With GGA-PBE, we obtain for CaFeO₆Sn₂ (Amm2) (under 8 GPa) a lattice parameter a of 3.970 Å, a unit-cell parameter b of 8.006 Å, a unit-cell parameter c of 7.697 Å, a ρ_calc of 5.829 g/cm³, a nearest-neighbor distance averaged over all atoms of 2.086 Å and an average Fe-site bond length (8 nearest neighbors) of 2.518 Å.
Calculations on HfO₅W (I4mm) (under 6 GPa) with HSE06@PBE yield a calculated E_g^dir of 3.382 eV.
Calculations on CoNiB (Fmmm) with GGA-PBE yield a calculated energy band gap of 0.0 eV.
With AM05, we obtain for Rb2PdTe2 (Immm) (+3% biaxial strain in the (001) plane, other dimensions held) a calculated E_g^dir of 1.221 eV.